Formula	Space group	Theory	Result
strontium cerium molybdenum nitride SrCeMoN4	P21/m	r²SCAN	distance to the next valence band 0.30 eV
nickel rhodium copper germanide NiRhCuGe	F-43m	r²SCAN	plasma frequency 5.67 eV; rms Fermi velocity 4.58 ×10⁵ m/s; resistivity times mean free path 9.00 ×10⁻¹⁶ Ω m²
BaBe2AsP	I4mm	r2SCAN + SOC	r2SCAN gap with the coupling 0.31 eV
C6H3F3	C2/c	r2SCAN+rVV10	mean Bader charge (C) 0.29 e; mean Bader charge (H) 0.10 e; mean Bader charge (F) -0.68 e